Calculated properties

hcp magnesium (space group P6_3/mmc), (10-10) face, thickness t = 16.5 Å
functional: PET-MAD-S 1.6 (machine-learned potential)
surface energy σ: 0.7 J/m2
measured: Mg (P63/mmc): mean surface energy 0.79 J/m²

L12 Cu3Pt, (111) face, thickness t = 8.5 Å
functional: MEAM (force field)
surface energy σ: 1.4 J/m2

alpha-MoSi2 (space group I4/mmm), (001) surface, 15.6 Å film
functional: LDA
remark: doubtful: it includes the strain energy of another functional's geometry
surface energy σ: 2.8 J/m2

Y3AlN4 (space group R-3m), (11-20) face, thickness t = 6.7 Å
functional: PBE
remark: doubtful: it includes the strain energy of another functional's geometry
surface energy σ: 1.6 J/m2

W2MoSi6 (space group C2/m), (100) face, thickness t = 7.8 Å
functional: r2SCAN+SOC
remark: doubtful: it includes the strain energy of another functional's geometry
surface energy σ: 2.6 J/m2

HfZr2N3 (space group P-3m1), (10-10) face, thickness t = 11.1 Å
functional: rev-vdW-DF2
remark: doubtful: it includes the strain energy of another functional's geometry
surface energy σ: 2.9 J/m2

GeSiO4 (space group P21/c), (001) surface, 9.4 Å film
functional: rigid-ion Morse (force field)
surface energy σ: 2.1 J/m2

B3 zinc oxide, (110) face, thickness t = 8.2 Å
functional: PBE+D3(BJ)+U
remark: doubtful: it includes the strain energy of another functional's geometry
surface energy σ: 1.2 J/m2

potassium bismuth sulfide (space group R-3m), (11-20) face, thickness t = 8.2 Å
functional: PET-MAD-S 1.6+D3(BJ) (machine-learned potential)
surface energy σ: 0.5 J/m2

Ti2NbCN2 (space group Imm2), (010) face, thickness t = 6.4 Å
functional: r2SCAN
surface energy σ: 1.6 J/m2

NiAuSn8 (space group C222), (010) face, thickness t = 5.8 Å
functional: PBE
surface energy σ: 0.2 J/m2

CdZn2S3 (space group I-4m2), (100) face, thickness t = 7.9 Å
functional: CHGNet 0.3.0 (machine-learned potential)
surface energy σ: 0.3 J/m2

In2GaTe2Se (space group P3m1), (11-20) surface, 6.3 Å film
functional: PET-OMAD-S (machine-learned potential)
surface energy σ: 0.4 J/m2

CdPt3 (space group Pm-3m), (111) face, thickness t = 4.6 Å
functional: PBEsol
surface energy σ: 1.5 J/m2

HfZrNi2Sn2 (space group R3m), (11-20) surface, 8.5 Å film
functional: PET-OMat-S (machine-learned potential)
surface energy σ: 1.8 J/m2

tetragonal zirconia, (100) face, thickness t = 9.1 Å
functional: PBEsol
remark: doubtful: it includes the strain energy of another functional's geometry
surface energy σ: 1.5 J/m2
measured: ZrO2 (tetragonal, P42/nmc): mean surface energy 0.9 J/m² (nanostructure, surface enthalpy, nanocrystalline samples, area from XRD crystallite size, oxide melt solution calorimetry)

cubic aluminum arsenide, (110) face, thickness t = 10.1 Å
functional: LDA
remark: doubtful: it includes the strain energy of another functional's geometry
surface energy σ: 0.9 J/m2

rock-salt manganese(II) oxide (space group Fm-3m), (001) face, thickness t = 4.3 Å
functional: vdW-DF-C09
remark: not the ground state; doubtful: it includes the strain energy of another functional's geometry
surface energy σ: 1.0 J/m2

Si2CGe (space group Pmn2_1), (100) face, thickness t = 6.5 Å
functional: SevenNet-0 (machine-learned potential)
surface energy σ: 0.8 J/m2

In2GaAlN4 (space group R3m), (11-20) face, thickness t = 5.0 Å
functional: PBEsol
surface energy σ: 1.6 J/m2

cubic gallium arsenide, (110) face, thickness t = 6.0 Å
functional: MACE-MPA-0 (machine-learned potential)
surface energy σ: 0.6 J/m2
measured: surface energy 0.86 J/m² (zinc-blende, (110) face)

NbV2Si6 (space group C222), (001) face, thickness t = 6.4 Å
functional: PET-OMAD-S (machine-learned potential)
surface energy σ: 2.2 J/m2

L12 MnNi3, (111) face, thickness t = 6.1 Å
functional: PBEsol
surface energy σ: 2.5 J/m2

Fe2Ni (space group P-3m1), (10-11) surface, 9.9 Å film
functional: PBEsol
surface energy σ: 2.4 J/m2